Calculated properties

Formula & System & Functional & Remark & Result \\
\hline
perovskite SrHfO3 with 2 In substituting for Hf and 1 O vacancy per 8 formula units & most stable configuration found, stress-free, Pm symmetry & r2SCAN+rVV10 & not checked against measurements & mean Sr–X distance (X = bonded atom) 2.670 Å; length of the shortest bond to any strontium atom 2.420 Å; effective coordination number (ECN) of strontium 7.6; largest strontium shift from the ideal position 0.22 Å; mean Hf–X distance (X = bonded atom) 2.079 Å; length of the shortest bond to any hafnium atom 2.065 Å \\
layered perovskite Sr5Ti4O13 (Ruddlesden-Popper type) with Ca occupying 1 of the Sr sites in every 2 formula units & unstressed P1 phase & r2SCAN+rVV10 & not checked against measurements & mean Sr–X distance (X = bonded atom) 2.707 Å; length of the shortest bond to any strontium atom 2.425 Å; effective coordination number (ECN) of strontium 10.6; largest strontium shift from the ideal position 0.05 Å; mean Ca–X distance (X = bonded atom) 2.520 Å; length of the shortest bond to any calcium atom 2.415 Å \\
perovskite SrTiO3 with 1 Na for Sr and 1 Nb for Ti in 8 formula units & one quasi-random cell, stress-free, space group Cm & r2SCAN+rVV10 & not checked against measurements & mean Sr–X distance (X = bonded atom) 2.723 Å; length of the shortest bond to any strontium atom 2.564 Å; effective coordination number (ECN) of strontium 11.2; largest strontium shift from the ideal position 0.13 Å; mean Na–X distance (X = bonded atom) 2.721 Å; length of the shortest bond to any sodium atom 2.460 Å \\